crystal & space group & method & free-carrier plasma frequency [eV] & root mean square (RMS) electron velocity on the Fermi surface [×10⁵ m/s] & interconnect figure of merit ρλ [×10⁻¹⁶ Ω m²] & minimum plasma energy ħω_p [eV] & Drude plasma energy (maximum over directions) [eV] & product of resistivity and electron mean free path along the most favourable axis [×10⁻¹⁶ Ω m²] \\
\hline
La$_3$Co$_7$Pd$_2$ & R$\bar{3}$m, rhombohedral & DFT (r2SCAN) & 1.65 & 2.46 & 48.0 & 0.77 & 1.94 & 35.5 \\
SrPd$_3$Tl$_2$ & P6/mmm, hexagonal & DFT (r2SCAN) & 4.97 & 10.0 & 21.6 & 2.71 & 7.70 & 9.68 \\